DFT results

tetragonal SrTiO3(001) with SrO termination, initially bare, after exchange of 7.4 O/nm², each for 2 F, 1.21 nm² cell; r2SCAN+rVV10 (remark: a rebuilt layer, which a real surface needn't reach; from a provisional projection); mean F-Sr ICOHP (added F bonded to 3 Sr): -0.92 eV; mean F-Sr bond order ICOBI (added F bonded to 3 Sr): 0.10